First-principles data

* Ra4HfO6 in #167: r2SCAN magnetic moment per atom 0.00 μ_B/atom
* CaPtAl in #62: r2SCAN magnetic moment per atom 0.00 μ_B/atom
* Na3CuF6 in #148: r²SCAN+U+rVV10 (remark: the magnetic order is undecided) magnetic moment per atom 0.00 μ_B/atom
* SmPdAl in #62: r2SCAN (remark: 4f moments left out) magnetic moment per atom 0.00 μ_B/atom
* Zr4O5N2 in Cm: r²SCAN+rVV10 magnetic moment per atom 0.00 μ_B/atom
* RbSnO(AsO4) in #33: HSE06 magnetic moment per atom 0.00 μ_B/atom
* Heusler YPd2Pb in #225: r2SCAN magnetic moment per atom 0.00 μ_B/atom
* Sn2OF5 in C2/m: HSE06 magnetic moment per atom 0.00 μ_B/atom
* TaCd8Zn7Si16P32 in #82: r2SCAN magnetic moment per atom 0.05 μ_B/atom
* BaFeF5 in #19: r²SCAN+rVV10 magnetic moment per atom 0.00 μ_B/atom
* HoRh2Ge2 in #139: r2SCAN (remark: 4f moments left out) magnetic moment per atom 0.00 μ_B/atom
* Y3In in #221: r2SCAN magnetic moment per atom 0.44 μ_B/atom